Simulation summary

hydroxylated MgO(111), with 13.1 bridging OH per nm², C atom (in C5H5Mg; bonded to H, 2 C and Mg; one of 5 alike) of the adsorbed product of the step O-H* + MgCp2 → O-Mg(C5H5)* + CpH, coverage 1.09 per nm² by HSE06 ΔSCF on r²SCAN+rVV10 geometries (remark: its lab check passed, but had no case like this; the product may have lower forms) => carbon 1s ionisation energy referred to the adsorbate-free surface's vacuum level after calibration against a single measured line 287.42 eV
bare RuAl (110) substrate, C atom (in C14H17Ru; bonded to H and 2 C, and to Ru of the surface) of reacted Ru(EtCp)2 (split into C14H17Ru (on Al and Ru) and H (on Ru)), adsorbed at an areal density of 1.00/nm² by PBEsol ΔSCF on r²SCAN+rVV10 geometries (remark: its lab check passed, but had no case like this; other products may be lower) => C 1s binding energy (referenced to the Fermi level, calibrated to one measured line) 283.96 eV